First-principles data

## CaBi (No. 194), ε_biax = +1.6% in the (0001) plane
DFT-r2SCAN results
V/N: 36 Å^3/atom

## Na2TiCrTe4 (No. 10)
DFT-PBEsol results
remark: doubtful
DOS near EF (about ±0.2 eV): 0.424 states/eV per atom